Computed values

| Compound | Space group | System | Theory | Remark | E_form [eV] |
|---|---|---|---|---|---|
| cubic Nb3Pd | Pm-3n, #223 | v_Pd[0] center, 32-atom simulation cell, Nb-rich chemical potentials | r2SCAN+SOC | doubtful: it includes the strain energy of another functional's geometry | 3.10 |